Calculated properties

Q: What does r2SCAN-D4/SMD//B3LYP-D4 give for the aqueous cleavage of the In-O bond of [In(OH)3-OSi(OH)3]⁻ (a cluster model of a silicate of In) by H2O2 (keeping its O-O bond) (3 additional explicit H₂O, etchant at 1 mol L⁻¹, path starting with binding of the new group at the metal center) (remark: this method missed its lab check; the change with temperature is unreliable; the metal has fewer neighbors than in many solids, so may react far more easily than its film; the metal may hold too few waters; ωB97M-V's barriers on metals are below measured ones; forms with a further bridge, which can be much lower, were left out)?
A: The log10(k<sub>Eyring</sub>/s⁻¹) per bond at 80 °C with 1 mol/L etchant is 6.8.

Task: estimate the r2SCAN ΔSCF result for an O atom (neighbours Zn at 1.88 Å (which has 3 O), Ga at 1.94 Å (4 O), Zn at 2.13 Å (5 O), Zn at 2.15 Å (4 O); 2.12 Å from the defect) at an O vacancy (charge +2; the missing O was bonded to 4 Zn; nearest metals Zn at 1.9 Å, Zn at 2.0 Å, Zn at 2.3 Å, Zn at 2.4 Å and Ga at 2.9 Å) in amorphous GaZnO_x (Ga/Zn = 1/5) (remark: not checked against measurements; a learned potential made the glass; without the cell's charged background, about 0.2 eV higher per unit of positive charge).
Answer: O 1s core-level binding energy shift relative to the O average in the defect-free film 0.56 eV

Task: estimate the LAK on r2SCAN geometries result for an O atom (bonded to 2 In and 2 Zn; 3.00 Å from the defect) at interstitial H (charge -1; as a hydroxyl; nearest metals In at 2.7 Å, In at 2.8 Å, Zn at 2.9 Å, In at 3.2 Å and In at 3.3 Å) in amorphous In-Ga-Zn oxide (In:Ga:Zn = 10:1:1) (remark: such values missed their lab check; a learned potential made the glass; it may ionize in a larger cell; metals trap two of the electrons, and in HSE06 such forms are almost never as stable as charge +1).
Answer: electric quadrupole coupling constant C_Q of the O-17 nucleus 1.63 MHz

Task: estimate the RPBE//rev-vdW-DF2 result for the reaction AlH(CH3)2* → Al(CH3)2* + H* on Al/Ir-terminated IrAl(110) precovered with 15.6 Ir per nm² (1.02 nm² cell) (remark: a bond is so stretched that an adsorbate may be little more than its pieces; a pose with a barely broken bond is lower; an adsorbed state may be short-lived; it may split as it lands).
Answer: forward barrier E<sub>a</sub>,fwd, referenced to the adsorbed reactant 0.43 eV

Task: estimate the r2SCAN+rVV10 result for one N atom on free-standing monolayer H-phase MoS<sub>2</sub> with a single S → O substitution in the upper S layer (at the saddle point for passage through the sheet).
Answer: guest z-position relative to the sheet's mid-plane, positive upward -0.86 Å, Bader charge on N -1.26 e, N magnetic moment integrated in the PAW sphere 0.01 μB, shortest distance between the guest N and the S atoms of the sheet 1.66 Å, shortest distance between the guest N and the Mo atoms of the sheet 2.02 Å and maximal single-atom displacement in the host sheet 0.33 Å

Task: estimate the PBEsol ΔSCF on r2SCAN+rVV10 geometries result for a surface Al atom (bonded to 3 N, and to O of the adsorbate; level with the adsorbate-free surface's top heavy atom; Al-N 1.78 to 1.90 Å, Al-adsorbate O 1.87 Å; one of 2 alike) beside reacted dicobalt hexacarbonyl tert-butylacetylene (rearranged) on pristine AlN(10-10) (adsorbed at an areal density of 0.59/nm²) (remark: its lab check passed, but had no case like this; other products may be lower).
Answer: E<sub>B</sub>(Al 2p3/2) − E<sub>B</sub>(substrate Al 2p3/2) 0.28 eV

Q: What does r2SCAN+rVV10 give for a shorted metal-ferroelectric-metal structure of Pca2_1 Hf<sub>0.5</sub>Zr<sub>0.5</sub>O<sub>2</sub>(111) with Ru(0001) as top and bottom electrodes (6 cation planes thick, ordered alloy, hcp Ru strained to fit the film, abrupt single-domain model, polarization counted from cubic fluorite, with Sc in place of all the outermost cations and 1/2 O removed for each outermost cation at its top interface, polarized away from the top interface, planes counted from the interface that the polarization points away from) (remark: not checked against measurements)?
A: The mean Bader charge per cation in cation plane 1 is 2.02 e, the mean Bader charge per cation in cation plane 2 is 2.67 e, the mean Bader charge per cation in cation plane 3 is 2.67 e, the mean Bader charge per cation in cation plane 4 is 2.67 e, the mean Bader charge per cation in cation plane 5 is 2.67 e and the mean Bader charge per cation in cation plane 6 is 2.53 e.

Task: estimate the DFT (r2SCAN) result for vanadium interstitial migration in tetragonal TiAlN<sub>2</sub> (#141) (alloy with ordered site occupancies) (remark: not checked against measurements; a lower, disordered structure isn't counted).
Answer: E<sub>m</sub> along [001] 0.80 eV, migration barrier in all three dimensions 0.98 eV and transition-state solution energy of V, highest saddle, vs. elemental bulk V 9.23 eV

Task: estimate the RPBE on r2SCAN geometries result for interstitial Mg in amorphous Ni<sub>60</sub>Nb<sub>40</sub> (relaxed from the largest voids, site-averaged) (remark: not checked against measurements; a learned potential made the glass; other atoms move most in some hops).
Answer: solution energy at the transition state of the lowest-barrier hop (bulk Mg reference) 2.52 eV

Task: estimate the DFT-PBEsol result for the band of the rock of CH3 bonded to N (the 3rd highest in wavenumber of 3 such; 2 modes per cell) at the reacting site before the step O-H* + O-SiMe2(NMe2)* → (O)2SiMe2* + HNMe2 (earlier: SiMe2(NMe2)2 binds at O-H and loses NMe2 as HNMe2) on hydroxylated α-Al<sub>2</sub>O<sub>3</sub>(0001) slab bearing 15.3 bridging OH per square nanometer of surface (simulation cell of 1.4 nm²) (remark: such values missed their lab check in r2SCAN+rVV10).
Answer: intensity-weighted band centre (harmonic) 1054 1/cm

Task: estimate the DFT (r2SCAN) result for an O atom (bonded to 4 In; 2.92 Å from the defect) at interstitial H (charge -1; as a hydroxyl; nearest metals In at 2.4 Å, In at 2.5 Å, In at 2.7 Å, In at 2.9 Å and In at 2.9 Å) in In<sub>2</sub>O<sub>3</sub> in the amorphous phase (remark: not checked against measurements; a learned potential made the glass; it may ionize in a larger cell; metals trap two of the electrons, and in HSE06 such forms are almost never as stable as charge +1; includes a lasting rearrangement of the glass; without the cell's charged background, about 0.2 eV higher per unit of positive charge; with the core hole its sign may differ).
Answer: initial-state chemical shift of the O 1s binding energy from its mean in the defect-free film 0.47 eV and O 1s binding energy shift in the initial-state approximation, relative to the same atom without the defect -0.05 eV

Task: estimate the r2SCAN molecular dynamics result for the recoil ejection of F from the surface of fluorinated anatase TiO2(101), with 5.2 terminal F and 5.2 bridging F per nm² (kick along the outward normal to the F atom, which has 1 F-Ti bond to the surface and is outermost, 1.16 nm² cell at 0 K) (remark: not checked against measurements).
Answer: estimated outward kinetic energy of the ejected F atom after a recoil of 6.392 eV 0.28 eV and estimated outward kinetic energy of the ejected F atom after a recoil of 8.08 eV 2.09 eV

Task: estimate the B3LYP-D4/C-PCM result for the first transition structure for aqueous OH⁻ scission of the Si-Si bond of the silicon cluster model Si(OH)<sub>3</sub>-SiF<sub>3</sub> (3 further explicit waters, etchant at 1 mol/L, associative path; at this point: Si-O forms and 2 H transfers).
Answer: Si–Si(leaving group) distance 2.364 Å, magnitude of the imaginary vibrational frequency 156 1/cm, forming Si–O bond distance 2.227 Å and angle between the incoming and leaving groups at the reaction center 176 deg

Task: estimate the RPBE//rev-vdW-DF2 result for AlH(CH3)2 adsorbed on Al-terminated RuAl(100) precovered with 2.5 Me-amd per nm² (1.61 nm² cell, Me-amd: N,N'-dimethylacetamidinate) (remark: the same calculation in rev-vdW-DF2 missed its lab check on clean surfaces).
Answer: ΔE<sub>ads</sub> (negative for stable adsorption) -0.18 eV

Task: estimate the DFT (r2SCAN) result for an O atom (bonded to 4 In at 2.12 to 2.25 Å) in amorphous multicomponent oxide with In, Ga and Zn cations in a mole ratio of 3:1:1 (no defects, quench #8) (remark: such values missed their lab check; a learned potential made the glass; the sign means little, as η is near 1).
Answer: electric quadrupole coupling constant C_Q of the O-17 nucleus -3.31 MHz and asymmetry parameter of the nuclear quadrupole interaction 0.95

Q: What does ωB97M-V/SMD//B3LYP-D4 with no outer waters give for the aqueous conversion of [Ta(C6H6NO6)(OH)2(H2O)] (pentagonal bipyramidal, singlet, ligand bound by 1 amine N and 3 carboxyl O) to [Ta(C6H6NO6)(OH)2(H2O)2] (dodecahedral, singlet, ligand bound by 1 amine N and 3 carboxyl O) (balanced by liquid water; ligand, in any protonation state: nitrilotriacetate) (remark: not checked against measurements)?
A: The change in standard Gibbs free energy at 25 °C is 20.2 kJ mol⁻¹.

Q: What does r2SCAN+rVV10 give for the reaction Sn-O + HCl → Sn-Cl + H-O of one molecule with one Sn-O bond in amorphous SnO2 (at one 1.97 Å bond picked for a low product, with the attacked Sn bonded to 5 O, and the leaving O to 2 Sn at an angle of 142° to the bond) (remark: a learned potential made the glass; other bonds change too; the molecule falls apart with no barrier; the attacked bond doesn't fully break)?
A: The zero-point contribution to the energy of reaction (referenced to the isolated molecule and pristine glass) is 0.17 eV.

Q: What does HSE06 on r2SCAN geometries give for a Zn atom (bonded to 4 O at 1.93 to 2.06 Å) in amorphous Ga-Zn oxide (Ga:Zn = 1:2) (defect-free, quenched sample 4) (remark: such values missed their lab check; a learned potential made the glass; the sign means little, as η is near 1)?
A: The QCC C_Q for Zn-67 is -18.1 MHz.

Task: estimate the rev-vdW-DF2 with HSE06 band edges result for a W<sub>Zn</sub> center in inverse spinel Zn<sub>2</sub>SnO<sub>4</sub> (#91) (Wyckoff site 4a, coordination number 6 with O ligands, mean distance 2.13 Å, each chemical potential equal to the energy per atom of the pure element) (remark: a lower state may be missing; an unsure finite-size correction; not checked against measurements).
Answer: formation energy ΔE<sub>f</sub> with the Fermi level at the center of the bandgap -1.54 eV and ground-state defect charge for E<sub>F</sub> − E<sub>V</sub> = E<sub>g</sub>/2 3 e

Q: What does harmonic transition-state theory on r2SCAN+rVV10//rev-vdW-DF2 give for HCOOH(a) → CHOH(a) + O(a) on the Mo(321) surface with a preadsorbed bromine density of 6.3 atoms/nm² (A = 1.11 nm²) (remark: the same calculation in rev-vdW-DF2 missed its lab check on clean surfaces' barriers; any barrier to entering the layer is left out)?
A: The log10 of the unblocked reaction probability per gas-surface encounter at 300 °C (no blocking by the layer) is 0.0.

Q: What does rev-vdW-DF2 give for H<sub>2</sub>O on CH<sub>2</sub>CHCH<sub>2</sub>-precovered Ru(0001) (2.9 CH<sub>2</sub>CHCH<sub>2</sub>/nm²) (A = 1.02 nm²)?
A: The net adsorbate charge (Bader partitioning of the electron density) is -0.03 e, the adsorbate-induced work function change is -0.02 eV and the upper end of the adsorbate's harmonic vibrational spectrum is 3525 1/cm.

Q: What does ωB97X-D3(BJ) give for the reactant complex of the gas-phase insertion WH2Cp2 + SiF2 → WH(SiHF2)Cp2 (calculated as a singlet)?
A: The scissile W–H bond distance is 1.71 Å, the bond order (Mayer) of the W–H bond broken on going from reactants to products is 0.70, the W-Si bond distance (bond that forms during the reaction) is 3.10 Å, the MBO of the W–Si bond that forms in the reaction is 0.47, the Si-H bond distance (bond that forms during the reaction) is 2.04 Å and the MBO of the Si–H bond that forms in the reaction is 0.17.

Q: What does optB86b-vdW on r2SCAN geometries give for platinum impurity atoms dissolved in cubic ZrC (#225) (chemical-potential range limited by precipitation of the pure elements or by vacancies forming spontaneously, without other compounds as competing phases) (remark: not checked against measurements)?
A: The activation energy for interstitial diffusion at equilibrium under Zr-rich conditions, referenced to the most stable site is 6.27 eV and the activation energy for interstitial diffusion at equilibrium under C-rich conditions, referenced to the most stable site is 5.44 eV.

Q: What does LDA on r2SCAN+rVV10 geometries give for a zero-bias junction of FE Hf<sub>0.5</sub>Zr<sub>0.5</sub>O<sub>2</sub>(001) (Pca2_1) with Ti-terminated TiN(111) on both sides (8 cation planes thick, ordered alloy, rock-salt TiN strained to fit the film, abrupt single-domain model, polarization counted from cubic fluorite, with 1 O removed for each outermost cation at its top interface) (remark: not checked against measurements; a band edge is near the Fermi level in r2SCAN+rVV10, so carriers may spill into the film; electrons in the film probably pin an interface's barrier; such voltages were far off in lab checks, mostly with the wrong sign)?
A: The built-in potential V<sub>bi</sub> (n-type Schottky barrier at the top electrode minus that at the bottom, at D = 0) is 0.03 V.

Task: estimate the r2SCAN on r2SCAN+rVV10 geometries result for a surface Pt atom (bonded to 9 Pt, and to C of the adsorbate; 0.2 Å above the adsorbate-free surface's top heavy atom; Pt-Pt 2.73 to 2.96 Å, Pt-adsorbate C 2.05 Å; one of 4 alike) beside reacted Mo(CO)6 (split into C5MoO5 (on Pt) and CO (on Pt)) on bare Pt(111) surface (adsorbed at an areal density of 0.94/nm²) (remark: other products may be lower).
Answer: Bader effective charge of platinum in the ground state 0.05 e, Bader atomic charge q(Pt) in the core-hole final state, hole charge counted 0.11 e and difference between the highest and lowest initial-state Pt 4f7/2 shifts of like atoms 0.19 eV

Task: estimate the HSE06 on r2SCAN geometries result for a Zn atom (neighbours O at 1.95, 1.97, 2.08 and 2.11 Å; nearest metal Zn at 2.77 Å; 2.52 Å from the defect) at an O vacancy holding one H (charge 0; as H on metal; the missing O was bonded to 1 Ga and 3 Zn; nearest metals Zn at 1.5 Å, Ga at 2.0 Å, Zn at 2.5 Å, Ga at 3.1 Å and Zn at 3.1 Å) in amorphous multicomponent oxide with In, Ga and Zn cations in a mole ratio of 1:3:6 (remark: a learned potential made the glass; this form is never the stable one in HSE06).
Answer: local s spin magnetization inside the PAW sphere 0.002 electrons, p spin population ρ<sub>p</sub> inside the atom's PAW sphere 0.004 electrons and d contribution to the atomic spin moment inside the PAW sphere 0.003 electrons

Task: estimate the PBEsol on rescaled r2SCAN geometries result for an unsupported nanowire of diameter 0.82 nm with its axis along [0001], made of hexagonal Al<sub>3</sub>Ir (#194) (periodic Al<sub>20</sub>Ir<sub>7</sub> cell of 27 atoms, current parallel to the wire, at 300 K) (remark: not checked against measurements; partly reconstructed from the ideal cut).
Answer: ballistic conductance at -0.2 eV relative to the Fermi level 1.45 G₀, ballistic conductance at -0.1 eV relative to the Fermi level 2.51 G₀, ballistic conductance at +0.1 eV relative to the Fermi level 2.77 G₀ and ballistic conductance at +0.2 eV relative to the Fermi level 3.04 G₀

Task: estimate the ωB97M-V//ωB97X-D3(BJ) result for the gas-phase dissociation Co(CO)(NO)(PMe3)⁺ → Co(CO)(NO)⁺ + PMe3 (remark: not checked against measurements; spin-contaminated).
Answer: reaction energy for dissociation at 0 K 2.41 eV

Q: What does hybrid DFT (HSE06) give for interstitial H near the SiO<sub>2</sub>/Si<sub>0.5</sub>Ge<sub>0.5</sub>(001) interface, with Si<sub>0.5</sub>Ge<sub>0.5</sub> strained to match Si (5.4 Å into the amorphous SiO2 from interface 1, bonded to 1 O at charge +1, bonded to 1 Si at charge -1, Fermi level at the VBM of Si0.5Ge0.5, against H2 molecules) (remark: one site in one model; its depth differs with its charge; not checked against measurements)?
A: The E<sub>form</sub>(q = +1) is 1.33 eV and the E<sub>form</sub>(q = -1) is 2.20 eV.

Task: estimate the PBEsol ΔSCF on r2SCAN+rVV10 geometries result for a C atom (in C2H5; bonded to 3 H and C) of reacted GaEt3 (split into C4H10Ga (on Ge) and C2H5 (on Ge)) on p(2×2) asymmetric-dimer reconstruction of clean Ge(100) (adsorbed at an areal density of 0.78/nm²) (remark: not checked against measurements; other products may be lower).
Answer: C 1s core-level shift (CLS) referenced to the C atom with 3 H and one C as neighbors in an isolated GaEt3 molecule -1.05 eV

Q: What does DFT (r2SCAN) give for a Ga atom (bonded to 5 O; 3.72 Å from the defect) at an O vacancy with one H 2.3 Å away (charge -1; as H on metal; the missing O was bonded to 3 Ga; the metals nearest to the vacant site are Ga at 1.0 Å, Ga at 1.7 Å, Ga at 3.0 Å, Ga at 3.5 Å and Ga at 3.6 Å) in Ga<sub>2</sub>O<sub>3</sub> in the amorphous phase (remark: not checked against measurements; a learned potential made the glass; metals trap two of the electrons; includes a lasting rearrangement of the glass; without the cell's charged background, about 0.2 eV higher per unit of positive charge; with the core hole its sign may differ)?
A: The initial-state chemical shift of the Ga 1s binding energy from its mean in the defect-free film is -0.10 eV and the Ga 1s binding energy shift in the initial-state approximation, relative to the same atom without the defect is -0.04 eV.

Q: What does RPBE//rev-vdW-DF2 give for SiF<sub>4</sub> adsorbed on Ru/Si-terminated CsCl-type RuSi(110) precovered with 12.3 F per nm² (A = 0.97 nm²) (remark: the same calculation in rev-vdW-DF2 missed its lab check on clean surfaces; the surface itself rearranges; the layer rearranges into a lower form than its reference; an adsorbed state may be short-lived; the layer has a lower arrangement that the search missed; may include a further rebuilding of the surface)?
A: The ΔE<sub>ads</sub> (negative for stable adsorption) is 0.25 eV and the ΔE<sub>ads</sub> relative to the clean surface (positive = weaker adsorption) is 0.15 eV.